Simulation summary

## Sr3LaV3O12 (space group Cm)
HSE06 results
computed band gap with spin-orbit coupling: 5.00 eV

## LaZrS3 (space group Cmcm)
r²SCAN results
mean Bader charge (La): 1.85 e
mean Bader charge (Zr): 2.01 e
mean Bader charge (S): -1.29 e

## hexagonal Sb2Te (space group P-3m1)
r2SCAN+rVV10 results
elastic constant (C11): 86.0 GPa
elastic constant (C12): 25.4 GPa
elastic constant (C13): 24.1 GPa
elastic constant (C33): 34.8 GPa
elastic constant (C44): 33.8 GPa
elastic constant (C14): -18.6 GPa

## Y4NiPt3 (space group Pmm2)
r²SCAN results
plasma frequency: 4.40 eV
rms Fermi velocity: 4.83 ×10⁵ m/s
resistivity times mean free path: 13.2 ×10⁻¹⁶ Ω m²
lowest plasma frequency: 3.07 eV
highest plasma frequency: 5.26 eV
resistivity times mean free path along best axis: 9.53 ×10⁻¹⁶ Ω m²

## BiHg4Se2Cl5 (space group P21/c)
r2SCAN+rVV10 shifted to the HSE06 gap results
onset of direct absorption at 1 per μm: 3.22 eV
computed onset above band gap: 0.15 eV
onset of direct absorption at 10 per μm: 3.58 eV
direct absorption at 589 nm: 0.00 per μm
efficiency of an ideal solar cell 0.5 μm thick by direct absorption: 2.6 %

## Sr2Ni4GeSb3 (space group P-4m2)
r²SCAN results
mean Bader basin volume (Sr): 18.0 Å³
mean Bader basin volume (Ni): 15.9 Å³
mean Bader basin volume (Ge): 20.3 Å³
mean Bader basin volume (Sb): 25.8 Å³

## Zn2SnF6 (space group P-31m)
r²SCAN results
nearest neighbours (Zn–F): 2.03 Å
nearest neighbours (Sn–F): 2.42 Å

## C16H16N2O2Pd (space group P21/c)
r2SCAN+rVV10 results
electron mass (along b): 3.5 m_e
electron mass (at 8° from [10−1]): 4.9 m_e
electron mass (at 10° from [101]): 11 m_e

## Ba6Bi2SbAs (space group P21/c)
r2SCAN+rVV10 results
elastic constant (C44): 11.0 GPa
elastic constant (C55): 6.6 GPa
elastic constant (C66): 13.2 GPa
elastic constant (C15): -0.3 GPa
elastic constant (C25): -1.2 GPa
elastic constant (C35): 1.1 GPa

## ScNiAl3 (space group Pnma)
r²SCAN results
mean Bader charge (Sc): 1.45 e
mean Bader charge (Ni): -3.96 e
mean Bader charge (Al): 0.84 e

## Sc6AgC3 (space group P21/m)
r²SCAN results
mean Bader basin volume (Sc): 12.7 Å³
mean Bader basin volume (Ag): 34.6 Å³
mean Bader basin volume (C): 19.7 Å³

## BiNiO3 (space group R3)
r2SCAN+U results
elastic constant (C15): -1.1 GPa